When C8H16MnN8O6 (P21/c) is calculated with r²SCAN+rVV10, the electron mass (at 6° from a) is 2.9 m_e, the electron mass (along b) is 12 m_e and the electron mass (at 6° from the normal to the ab plane) is 20 m_e. We ran r²SCAN on SnTa3S8 (tin tantalum sulfide) (P6_3mc, hexagonal) and found that its energy of formation is -0.96 eV/atom. We ran r²SCAN on ilmenite-type MgSnO3 (R-3) and found that its mean electron mass is 0.33 m_e. We ran r²SCAN on Y3ScO6 (yttrium scandium oxide) (Cmc2_1, orthorhombic) and found that its mean electron mass is 4.00 m_e. When Ni13In9 intermetallic (C2/m, monoclinic) is calculated with r²SCAN, the resistivity times mean free path along worst axis is 24.2 ×10⁻¹⁶ Ω m². We ran r²SCAN+rVV10 on Ba2GeSbSe5 (Cmc21) and found that its states at Fermi level with spin-orbit coupling is 0.09 per eV per atom. We ran r²SCAN on Ga3VO7 (gallium vanadium oxide) (R3m, rhombohedral) and found that its distance to the next valence band is 0.08 eV. When SrRu(PO4)2 (C2/m) is calculated with r²SCAN, the electron mass (along a) is 4.6 m_e and the electron mass (along b) is 10 m_e. We ran r²SCAN on BaAg2Si2 (barium silver silicide) (P4/nmm, tetragonal) and found that its resistivity times mean free path along worst axis is 27.0 ×10⁻¹⁶ Ω m². When CaY2Si2 (calcium yttrium silicide) (P4/mbm, tetragonal) is calculated with r²SCAN, the bulk modulus is 70 GPa. We ran r²SCAN on PaMnP2N6 (C2/c, monoclinic) and found that its Neel temperature is 63 K, its Curie Weiss temperature is -245 K and its slowest magnon speed is 4.0 km/s. We ran r²SCAN on ordered CuGa0.5Al0.5SeS (C2, monoclinic) and found that its gap slope with pressure is 65.1 meV/GPa, its theoretical gap slope with log volume is -5.10 eV, its theoretical least direct gap slope with log volume is -5.10 eV and its hydrostatic bulk modulus is 78.5 GPa. We ran r²SCAN on DyCoH6 (R-3m) and found that its electron mass (in the ab plane) is 0.67 m_e and its electron mass (along c) is 0.68 m_e. When Y4Ir2Ag intermetallic (R-3m, rhombohedral) is calculated with r²SCAN, the energy of formation is -0.69 eV/atom. When Ca3Pd2P4 (C2/m) is calculated with r²SCAN, the interband ε2 (0.5 eV) is 12, the interband ε2 (0.75 eV) is 8.5, the interband ε2 (1 eV) is 8.3, the interband ε2 (1.25 eV) is 6.4, the interband ε2 (1.5 eV) is 8.2 and the interband ε2 (2 eV) is 8.3. We ran r²SCAN + spin-orbit coupling on ZnKSeF (P6_3mc, hexagonal) and found that its valence spin splitting is 0.00 meV, its conduction spin splitting is 0.00 meV and its conduction spin splitting coefficient α is 0.12 eV Å.